Crystal  Space group  Theory  Screening wavenumber [Å⁻¹]
BiMgO3  R3  a fit to the RPA's screening (on r2SCAN's bands)  1.35
Ba2Zr2Si3O12  P213  a fit to the RPA's screening (on r2SCAN's bands)  1.35
Hf2TiO6  P42/mnm  a fit to the RPA's screening (on r2SCAN's bands)  1.43
cesium yttrium cadmium selenide CsYCdSe3  Cmcm  a fit to the RPA's screening (on r2SCAN's bands)  1.20
Ag2SiP2  I-42d  a fit to the RPA's screening (on r2SCAN's bands)  1.32
NaTaS2  P63/mmc  a fit to the RPA's screening (on r2SCAN's bands)  1.30
Sb3Se6Y  P21/m  a fit to the RPA's screening (on r2SCAN's bands)  1.19
Cd2GeS4  I-42m  a fit to the RPA's screening (on r2SCAN's bands)  1.22
ferroelectric LiNbO3  -  a fit to the RPA's screening (on r2SCAN's bands)  1.40
Sb2Se2S  Pnma  a fit to the RPA's screening (on r2SCAN's bands)  1.19
Ca2Sb2S5  P21/c  a fit to the RPA's screening (on r2SCAN's bands)  1.22
bismuthinite (Bi2S3)  -  a fit to the RPA's screening (on r2SCAN's bands)  1.22
potassium cadmium oxide K6CdO4  P63mc  a fit to the RPA's screening (on r2SCAN's bands)  1.31
potassium aluminum telluride KAlTe2  C2/c  a fit to the RPA's screening (on r2SCAN's bands)  1.11
H4La2Se  P-3m1  a fit to the RPA's screening (on r2SCAN's bands)  1.29
strontium gallium oxide Sr3Ga2O6  I4/mmm  a fit to the RPA's screening (on r2SCAN's bands)  1.42